Calculated properties

* AgCdHgInSe₄ (I4̄, tetragonal): r2SCAN electronic permittivity by r2SCAN 9.27
* Ag3SBr (Cmcm): r2SCAN electronic permittivity by r2SCAN 6.48
* Mg₂O₈Sn₃ (P1̄, triclinic): r2SCAN electronic permittivity by r2SCAN 3.64
* CdCsHfPSe₂ (Cmcm, orthorhombic): r2SCAN electronic permittivity by r2SCAN 8.23
* LaBe3H9 (P1): r2SCAN electronic permittivity by r2SCAN 4.02
* C₄GeSi₃ (P6₃mc, hexagonal): r2SCAN electronic permittivity by r2SCAN 6.88
* AlLi₃P₂ (Cmce, orthorhombic): r2SCAN electronic permittivity by r2SCAN 6.29
* CaF₆MgRb₂ (P4/mbm, tetragonal): r2SCAN electronic permittivity by r2SCAN 2.12
* Cs5RbPtTe2 (Pnma): r2SCAN electronic permittivity by r2SCAN 4.32
* AgAlSiTe₄ (I4̄, tetragonal): r2SCAN electronic permittivity by r2SCAN 8.69
* MgB16N16 (P3m1): r2SCAN electronic permittivity by r2SCAN 4.70
* Al₂As₄CdSn (I4̄, tetragonal): r2SCAN electronic permittivity by r2SCAN 10.59
* FKO₃W (P2₁/m, monoclinic): r2SCAN electronic permittivity by r2SCAN 2.83
* LuHO (lutetium oxyhydride) (F4̄3m, cubic): r2SCAN electronic permittivity by r2SCAN 4.60
* CuAu-type As₂GaIn: r2SCAN electronic permittivity by r2SCAN 12.61
* GeS₄SnSr₂ (Cm, monoclinic): r2SCAN electronic permittivity by r2SCAN 6.72
* As₆CaO₂₄Th₄ (C2, monoclinic): r2SCAN electronic permittivity by r2SCAN 3.74
* AlGe₃O₉Sc (P1̄, triclinic): r2SCAN electronic permittivity by r2SCAN 3.92
* Ca₁₀O₂₆P₆ (P1, triclinic): r2SCAN electronic permittivity by r2SCAN 2.80
* CdMg₃O₄ (Cmmm, orthorhombic): r2SCAN electronic permittivity by r2SCAN 3.54
* AgGaMg₂Se₄ (I4̄2m, tetragonal): r2SCAN electronic permittivity by r2SCAN 5.53
* CdIn₂P₄Sn (I4̄2m, tetragonal): r2SCAN electronic permittivity by r2SCAN 10.08
* As₂Ca₂Cd₂Se₂Yb (R3̄m, rhombohedral): r2SCAN electronic permittivity by r2SCAN 12.47
* Ba₂Ca₂H₅RbS₄Sr₂ (C2/m, monoclinic): r2SCAN electronic permittivity by r2SCAN 3.89